DFT results

compound  theory  remark  static relative permittivity
amorphous Ge43Si17Se40  r2SCAN  a learned potential made the glass  15.971
melt-quenched amorphous Si0.64Ca0.23B0.13O1.7  r2SCAN  a learned potential made the glass  5.669
melt-quenched amorphous Al0.82Si0.18O1.59  r2SCAN  a learned potential made the glass  7.596
melt-quenched amorphous lanthanum silicon aluminum oxynitride (Si/(La+Si+Al) = 0.23, Al/(La+Si+Al) = 0.22, N/(N+O) = 0.39)  r2SCAN  a learned potential made the glass  19.099
melt-quenched amorphous Ti0.51Al0.26Nb0.18Zr0.05O1.96  r2SCAN  a learned potential made the glass  19.666
amorphous Si29Ge11Te60  r2SCAN  a learned potential made the glass  11.714
melt-quenched amorphous Ge0.31As0.19Se0.5  r2SCAN  a learned potential made the glass  12.986
melt-quenched amorphous In0.79Sn0.12Al0.09O1.56  r2SCAN  a learned potential made the glass  15.470
melt-quenched amorphous In0.52Ga0.23Sn0.19Zn0.06O1.56  r2SCAN  a learned potential made the glass  14.976
melt-quenched amorphous Zn0.72Sn0.18Hf0.1O1.28  r2SCAN  a learned potential made the glass  13.933
melt-quenched amorphous Ge0.38Sb0.06Te0.29Se0.27  r2SCAN  a learned potential made the glass  23.621
melt-quenched amorphous B0.39Al0.24Si0.24P0.13O1.75  r2SCAN  a learned potential made the glass  4.385
melt-quenched amorphous Si0.86Y0.14O1.93  r2SCAN  a learned potential made the glass  5.526
amorphous Hf37Si37Zr26 oxynitride with 6% N  r2SCAN  a learned potential made the glass  13.975
melt-quenched amorphous Sn0.55In0.45Ox  r2SCAN  a learned potential made the glass  15.348
melt-quenched amorphous boron-carbon-nitrogen-hydrogen (27 at.% B, 23 at.% C, 19 at.% N and 31 at.% H, ρ = 2.721 g/cm³)  r2SCAN  a learned potential made the glass  7.584
melt-quenched amorphous Sb0.47Se0.53  r2SCAN  a learned potential made the glass  27.141
melt-quenched amorphous silicon boron aluminum yttrium oxynitride (B/(Si+B+Al+Y) = 0.21, Al/(Si+B+Al+Y) = 0.16, Y/(Si+B+Al+Y) = 0.09, N/(N+O) = 0.47)  r2SCAN  a learned potential made the glass  7.787
melt-quenched amorphous Al0.62Si0.28Zr0.1O1.69  r2SCAN  a learned potential made the glass  8.405
amorphous Ge30Sb8Se35Te27  r2SCAN  a learned potential made the glass  17.642
amorphous Ti69Pb18Si13 oxide  r2SCAN  a learned potential made the glass  24.336
melt-quenched amorphous Ge0.42As0.17Sb0.1Te0.31  r2SCAN  a learned potential made the glass  30.329
melt-quenched amorphous Hf0.73Sr0.15Si0.12O1.85  r2SCAN  a learned potential made the glass  15.091
amorphous Zn57Si22Sn21 oxide  r2SCAN  a learned potential made the glass  11.054